Computed values

Compound  Space group  Case  Method  Remark  Result
a free-standing (001) film of 6 cation layers cut from polar orthorhombic (Pca21) ZrO2  -  polar axis c, 1×2 cell, with 2 × (OH⁻ added on the positive face and H⁺ added on the negative face), doped with 1 Ce for Zr per 53 Å² cell, dopants in the outermost cation layer at the polarization's negative face  r2SCAN+rVV10  not checked against measurements; sensitive to the arrangement of H  change on doping in the vacuum-level step (polarization's positive face minus polarization's negative face) -0.57 eV
V_O + H near the interface of amorphous SiO<sub>2</sub> on beta-Ga<sub>2</sub>O<sub>3</sub>(-201)  -  interface 1, 1.0 Å deep in β-Ga<sub>2</sub>O<sub>3</sub>  HSE06  one site in one model; one charge is only metastable; the passivant doesn't stay bonded at the defect; its depth differs with its charge; this method missed its lab check  transition level above valence band of β-Ga2O3 (+1/0) 5.03 eV; transition level above valence band of β-Ga2O3 (+1/-1) 4.69 eV
a-Ta<sub>2</sub>O<sub>5</sub> with 4.7 OH/nm²  -  reaction O-H* + Ta(NtBu)(NEt2)3 → O-Ta(NtBu)(NEt2)2* + HNEt2 (first ligand exchange), surface cell area 1.27 nm²  r2SCAN+rVV10  not checked against measurements; one patch of a glass that a learned potential made  adsorption energy before reaction (negative if bound) -1.67 eV; reaction energy (from the separated reactants to the separated products) -1.87 eV; reaction energy (from the separated reactants to the separated products, at the best site found) -2.10 eV; reaction energy (from the separated reactants to the adsorbed products, before desorption) -2.69 eV; desorption energy of the gaseous product 0.82 eV
bare non-crystalline Al<sub>2</sub>O<sub>3</sub>  -  B atom (bonded to 3 Cl, and to O of the surface) of intact adsorbed BCl3, surface concentration Γ = 0.90 nm⁻²  HSE06 ΔSCF on r2SCAN+rVV10 geometries  its lab check passed, but had no case like this; one small patch, and a learned potential made the glass; at best metastable, as a reacted form is lower; a bond of the surface opens  core-level B 1s binding energy (from the vacuum level of the adsorbate-free surface, calibrated to one measured line) 199.13 eV
added Sn atom in a-SiBCN (8% H)  -  in charge state +2, E<sub>F</sub> = (E<sub>VBM</sub> + E<sub>CBM</sub>)/2, averaged over the most favourable site per cell  r2SCAN+rVV10 on r2SCAN geometries  not checked against measurements; the glass is a bond-switching model; the guest binds to a flaw of the glass in some cells; the glass settled further in some cells  solution energy (against bulk Sn) 1.45 eV; solution energy (against a free Sn atom) -1.93 eV
interstitially incorporated Mg in amorphous W<sub>2</sub>N  -  relaxation started from the biggest holes in the network, averaged over sites  r2SCAN  this method missed its lab check; a learned potential made the glass; the glass settled further at some sites; an estimate, as the glass settled further at some sites; single hops understate the barrier to diffusion  solution energy at the easiest hop's saddle (against bulk Mg) 1.56 eV
unmodified ZrN (100) surface  -  ordered monolayer of the carboxylic acid C5H10O2 (R-COOH → RCOO* + ½ H2, R = butyl), areal density 3.82 nm⁻², 2-molecule supercell  rev-vdW-DF2  -  number of gauche bonds in the tails 0 per cell; mean number of bonds to the surface 2 per molecule; mean bond length from the molecule's O to the surface's Zr 2.21 Å
Ga(C<sub>5</sub>H<sub>10</sub>NO<sub>2</sub>S)(H<sub>2</sub>O)<sub>4</sub>²⁺ (aq)  -  octahedral, singlet, ligand bound by 1 amine N and 1 carboxyl O; ligand, in any protonation state: L-methioninate  B3LYP-D4/C-PCM with no outer waters  -  highest harmonic wavenumber 3792 cm-1
rutile TiO<sub>2</sub>  No. 136  Va<sub>O</sub>–F<sub>O</sub> complex, charge +3, atom: F with 3 Ti at 2.07 to 2.17 Å and 3 O at 2.59 to 2.65 Å, part of the defect  r2SCAN  -  Bader charge of F (ground state) -0.78 e
reaction SiH* → H* + Si* on Si-terminated Mo3Si(110) precovered with 4.4 Cl per nm²  -  1.35 nm² surface supercell  optB88-vdW//rev-vdW-DF2  not checked against measurements  reaction energy (each species adsorbed separately) 0.26 eV
amorphous In-Ga oxide (In:Ga = 1:2)  -  O atom (bonded to 1 In and 2 Ga; 3.89 Å from the defect) at interstitial H (charge -1; as a hydroxyl; nearest metals Ga at 2.5 Å, In at 2.7 Å, Ga at 3.1 Å, In at 3.2 Å and Ga at 3.2 Å)  LAK on r2SCAN geometries  such values missed their lab check; a learned potential made the glass; the structure isn't a minimum in HSE06; metals trap two of the electrons, and in HSE06 such forms are almost never as stable as charge +1; includes a lasting rearrangement of the glass  quadrupole coupling C_Q of ¹⁷O 2.77 MHz
WCl<sub>5</sub>(ads) on surface-fluorinated monoclinic-phase ZrO<sub>2</sub>(-111) with 18.0 F per 100 Å²  -  molecular adsorbate, areal density 0.75 nm⁻²  r2SCAN+rVV10  the surface is metastable, as it has a lower form; a bond of the surface opens  shortest bond from adsorbate Cl to surface Zr 2.65 Å; shortest bond from adsorbate W to surface F 2.17 Å; largest change in W-Cl bond length on adsorption 0.222 Å
the aqueous oxidation of the Ge-Ge bond of Ge(GeH3)(OH)2-GeH3 (a cluster model of germanium) by H2SO5  -  3 further explicit waters, etchant at 1 mol/L, its parts already together, multistep oxidation  ωB97M-V/SMD//B3LYP-D4  this method missed its lab check; probably too high, as this functional overestimates saddles with a long O-O bond; ωB97M-V's barriers for Ge and SiGe are far above those from measured etch rates  Gibbs energy barrier at 25 °C (largest rise from the reactants or any minimum reached first) 103.5 kJ/mol; log10 of the Eyring rate per bond in s⁻¹ (25 °C, 1 mol/L of preassociated etchant) -5.3
the reactant complex of the gas-phase reaction Ru(C2H5)Cp(CO)2 + Si(OH)(OSiH3)3 → Ru(C2H5)(OH)(CO)2 + Si(OSiH3)3(cyclo[CHCHCHCHCH])  -  singlet; second reactant: a molecular model of a lone silanol; surface modeled: silica  PW6B95-D3(BJ)//ωB97X-D3(BJ)  not checked against measurements  enthalpy at 298 K relative to the separated reactants -36.8 kJ/mol
C interstitial near the amorphous Al<sub>2</sub>O<sub>3</sub>/amorphous InGaZn<sub>4</sub>O<sub>7</sub> interface  -  1.8 Å deep in a-InGaZn<sub>4</sub>O<sub>7</sub> from interface 1, 3 O bonded in charge state +4, 1 O + 2 Zn bonded in charge state 0  HISS  one site in one model; the glass itself may hold the carrier; not converged with the cell's size; its depth differs with its charge; the same calculation in HSE06 missed its lab check  transition level above valence band of amorphous InGaZn4O7 (+4/+2) 3.10 eV
reaction Ru(Me-amd)2(CO)2* → Ru(Me-amd)(CO)2* + Me-amd* on Al-terminated RuAl(100) precovered with 1.9 CH3CH(CH2)CH3 per nm²  -  1.61 nm² cell, Me-amd: N,N'-dimethylacetamidinate  rev-vdW-DF2  this method missed its lab check on clean surfaces' barriers; the barrier may be far too high, as the path may not begin at the reactant's lowest pose; DFT didn't follow the whole path  activation barrier from the adsorbed reactant 0.90 eV; energy of the transition state relative to the gas-phase reactant -1.62 eV
Ti  P63/mmc  interstitial Ar, most stable site, Ar next to 6 Ti  r2SCAN  -  vibrational energy ħω of Ar in the fixed host (lowest of three modes) 31 meV; vibrational energy ħω of Ar in the fixed host (middle of three modes) 31 meV; vibrational energy ħω of Ar in the fixed host (highest of three modes) 36 meV
a-SiO<sub>2</sub> (4.1 OH/nm²)  -  reaction O-H* + Si3H8 → O-SiH2(SiH3)* + SiH4 (first ligand exchange), 1.45 nm² surface cell  r2SCAN+rVV10  one patch of a glass that a learned potential made  zero-point correction to the activation barrier (from the adsorbed state) -0.08 eV; zero-point correction to the transition-state energy (relative to the separated reactants) -0.03 eV; zero-point correction to the adsorption energy before reaction 0.05 eV; zero-point correction to the reaction energy (from the separated reactants to the separated products) -0.05 eV
(CH3)2NNH2(ads) → CH3N(CH2)NH2(ads) + H(ads) on Mo(110) at a CO precoverage of 10.7 nm⁻²  -  surface cell area 1.12 nm²  harmonic transition-state theory on optB88-vdW//rev-vdW-DF2  the same calculation in rev-vdW-DF2 missed its lab check on clean surfaces' barriers; the barrier may be too high, as the path starts above the reactants' lowest state; any barrier to entering the layer is left out; may be too fast, as any rise to the separated fragments isn't counted; further bonds break past the saddle  log10 of the reaction probability per collision from the gas (300 °C, if the layer doesn't block it) -6.1
one C atom on free-standing graphene with a four-atom hole (one C and its three neighbours)  -  -  r2SCAN+rVV10  barely checked against measurements  binding energy (at its deepest site, against the free atom, positive if bound) 8.51 eV; energy relative to an adatom on the pristine sheet (at its deepest site) -7.51 eV
niobium nitride (NbN)  No. 187  interstitial fluorine (F<sub>i</sub>) diffusion, along the [001] axis of most rapid transport, exposed to HF and H<sub>2</sub> at 1 bar each, treated as a dilute solid solution with no compound precipitation  PBEsol + harmonic transition-state theory on rescaled r2SCAN geometries and vibrations  not checked against measurements  log10 of the permeability in atoms/(m s) (100 °C) -67.9; log10 of the permeability in atoms/(m s) (400 °C) -29.9; log10 of the permeability in atoms/(m s) (800 °C) -12.2
polar orthorhombic HfO<sub>2</sub> (space group Pca2_1) with 6.25% of the cations replaced by Sr and 6.25% by Mo  -  zero stress, single Hf<sub>28</sub>Sr<sub>2</sub>Mo<sub>2</sub>O<sub>64</sub> SQS, single domain, axis 1 ∥ long axis, axis 3 ∥ P (fluorite reference)  LDA  not checked against measurements  elastic constant C11 369 GPa; elastic constant C22 383 GPa; elastic constant C33 365 GPa; elastic constant C23 134 GPa; elastic constant C13 122 GPa; elastic constant C12 151 GPa
amorphous Al2O3 on amorphous SiO2  -  O atom (bonded to 3 Si at 1.70 to 1.81 Å; 3.6 Å from the defect's centre; 3.6 Å into the amorphous SiO2 from the interface) at an O vacancy (charge +2; 2.9 Å into the amorphous SiO2 from the interface) in a stack  r2SCAN ΔSCF on HSE06 geometries  atoms' shifts narrowly missed their lab check; one small model of the interface; includes this model's interface dipole  core-level O 1s binding-energy shift (relative to the mean line inside the amorphous Al2O3 without the defect) 3.93 eV
wurtzite GaN  No. 186  Va<sub>N</sub>–Mn<sub>Ga</sub> complex, charge +2, spin 3/2, about Cs symmetry, nucleus: Mn with 3 N at 1.90 to 1.91 Å, part of the defect and with the most spin  r2SCAN on HSE06 geometries  transition-metal guests' couplings missed their lab check; may be spin-contaminated; the orbital term is left out, and may be large  isotropic ⁵⁵Mn hyperfine coupling a 35.6 MHz; axial ⁵⁵Mn hyperfine coupling b (A∥ = a + 2b) -17.6 MHz